DFT results

Compound, Space group, Theory, Remark, CBM effective mass [mₑ]
rhombohedral Cd6BeS7, "R3m, #160", TASK, -, 0.25
trigonal Rb2NaRhH6, "P-3m1, #164", PBEsol, -, 0.97
trigonal TiSi3C4, "P3m1, #156", GFN1-xTB (tight binding), -, 1.76
monoclinic Ba2MgCaSe4, "P2/m, #10", r2SCAN, -, 0.43
Ca2Sn4SeS5, Cmmm, rev-vdW-DF2, -, 0.29
orthorhombic In2Ga3AlP6, "Pmm2, #25", r2SCAN, doubtful, 0.20
monoclinic MgSiPSb, "Cc, #9", rMS-RPBEl, -, 0.35
cubic LiNbRhIn, "F-43m, #216", WC, -, 0.30